BaTa<sub>2</sub>F<sub>6</sub> (P-31m, no. 162) by DFT (LDA) -> volume 14.1 Å³ per atom
AlAsSiS (P3m1) by MACE-MPA-0+D3(BJ) (machine-learned potential) -> elastic constant C44 7.85 GPa, Poisson's ratio (Hill average) 0.287
AgMn<sub>2</sub>InTe<sub>4</sub> (I-42m, no. 121), +1.5% biaxial strain in the (001) plane by DFT-PBEsol (remark: without LO-TO splitting) -> top optical phonon 200 cm⁻¹
anti-Ruddlesden–Popper Ca<sub>4</sub>As<sub>2</sub>O (I4/mmm, no. 139) by DFT (r2SCAN) -> shear modulus (Hill average) 45.68 GPa, Young's modulus (Hill average) 110.2 GPa, elastic constant C11 138.8 GPa, elastic constant C12 22.03 GPa, elastic constant C13 30.38 GPa
CsSnGaF<sub>6</sub> (P1, no. 1), -3.6% uniaxial strain along [001], other dimensions held by DFT-PBEsol -> energy relative to the unstrained cell 1.465 meV/atom, uniaxial stress, positive in tension -0.725 GPa
HgP<sub>2</sub> (I4<sub>1</sub>22, no. 98) by PET-MAD-S 1.6 (machine-learned potential) -> lowest optical phonon at the zone centre (negative if imaginary) 34.96 cm⁻¹
KInCl<sub>3</sub> (R3, no. 146), +0.5% biaxial strain in the (0001) plane by DFT (r2SCAN) -> strain normal to the (0001) plane -0.791 %
CoNiCuIn (Pmmm, no. 47) by DFT (r2SCAN) (remark: doubtful: the cell and its end members may not have kept one structure) -> energy of mixing from Ni2CuIn and Co2CuIn in the P4/mmm structure 12.64 meV/atom
Gd3NiAg2 (P4/mmm) by MACE-MPA-0 (machine-learned potential) -> lowest optical phonon at the zone centre (negative if imaginary) 42.54 cm⁻¹
Mo<sub>2</sub>S<sub>2</sub>SeTe (Cm, no. 8), +2% biaxial strain in the (100) plane, other dimensions held by DFT (LDA) -> theoretical band gap 0.45 eV
CsNaAg<sub>2</sub>Se<sub>2</sub> (P-3m1, no. 164) by DFT (r2SCAN) -> energy of formation -0.78 eV per atom
Nb<sub>6</sub>BiSb (Pm-3, no. 200) by SCAN -> volume 18.9 Å³ per atom
infinite-layer CaCuO<sub>2</sub>, +3% biaxial strain in the (100) plane by DFT (LDA) -> volume 11.5 Å³ per atom
P<sub>2</sub>S<sub>3</sub> (P2<sub>1</sub>/c, no. 14) by r²SCAN+D3(BJ) -> theoretical band gap 2.45 eV
YGaF6 (Fm-3m) by DFT (r2SCAN) -> static permittivity 5.7
CsSbTe<sub>2</sub> (R3m, no. 160) by DFT (r2SCAN) -> mean electron mass 0.16 electron masses